First-principles data

* ordered WS₁.₅Te₀.₅, Se replacing S (SeS) (site 2 of 3) in a sheet, Se doping level: 8.33%: r2SCAN (remark: doubtful) ionization energy 5.97 eV
* PbSnSSe in Cm, (010) surface, 10.6 Å film: r2SCAN ionization energy 5.05 eV
* (001)-oriented RbO₄I surface in I4₁/a, tetragonal, 12.9 Å thick film: PBEsol ionization energy 7.58 eV
* (001)-oriented Mg₄VO₅ surface in I4/m, tetragonal, 4.2 Å thick film: r²SCAN+D3(BJ)-ATM (remark: not the ground state) ionization energy 1.90 eV